Calculated properties

Crystal & Symmetry & Case & Functional & Result \\
\hline
In14PdGe6S28 & P-1, No. 2 & (010) facet & DFT (r2SCAN) & surface energy per unit area 0.22 J m-2 \\
RhGdO3 & Pnma, No. 62 & - & DFT (r2SCAN) & modulus of elasticity in shear 75 GPa; tensile modulus 201 GPa \\